the reaction Ru(PhEt)(chd)* → Ru(cyclo[C(CHCH3)CHCHCHCHCH])(chd)* + H* on Ru(0001) precovered with 10.1 H per nm² (1.59 nm² cell, PhEt: ethylbenzene, chd: 1,3-cyclohexadiene) was studied in harmonic transition-state theory on optB88-vdW//rev-vdW-DF2 (remark: the same calculation in rev-vdW-DF2 missed its lab check on clean surfaces' barriers; the search may have missed a lower arrangement of the layer; may be too fast, as any rise to the separated fragments isn't counted), where its log₁₀ of the forward rate constant kf (s⁻¹) at 200 °C equals 9.7, its log₁₀ of the forward rate constant kf (s⁻¹) at 300 °C equals 10.3 and its log₁₀ of the forward rate constant kf (s⁻¹) at 400 °C equals 10.8.